Compound, System, Functional, Result
"zirconium-doped, cation-deficient AlN, hexagonal BN-like polymorph with planarity enforced, 6.25% dopant and 2.08% compensating vacancies on cation sites", "εxx = εyy = -1% referred to the wurtzite phase's (0001) plane, one SQS realization, Al₄₄Zr₃N₄₈", r2SCAN+rVV10, average AIM (Bader) charge of Al 2.52 e; average AIM (Bader) charge of Zr 2.31 e; average AIM (Bader) charge of N -2.46 e
polar orthorhombic (Pca21) Hf0.5Zr0.5O2 with Al on 6.25% of the cation sites and Ta on 6.25% of the cation sites, "(001) film at 0% biaxial strain, one quasi-random Hf14Zr14Al2Ta2O64 cell", r2SCAN+rVV10, average AIM (Bader) charge of Al 2.60 e; average AIM (Bader) charge of Hf 2.73 e; average AIM (Bader) charge of Zr 2.69 e; average AIM (Bader) charge of Ta 3.04 e; average AIM (Bader) charge of O -1.36 e
polar orthorhombic HfO₂ (space group Pca2_1) with 3.12% of the cations replaced by Al and 1.56% of the anions replaced by H, "zero external stress, random alloy modelled by one Hf₃₁AlO₆₃H SQS", r2SCAN+rVV10, average AIM (Bader) charge of Al 2.60 e; average AIM (Bader) charge of Hf 2.73 e; average AIM (Bader) charge of O -1.37 e; average AIM (Bader) charge of H -0.61 e